Computed values

compound & space group & theory & electronic density of states near the Fermi level (within about 0.4 eV) [states/eV per atom] \\
\hline
Sr2NiH5 & I4mm & AM05 & 0.246 \\